First-principles data

Pb2MnI6 (space group P-31m) by HLE17 (remark: doubtful) → electron band mass 8.39 m_e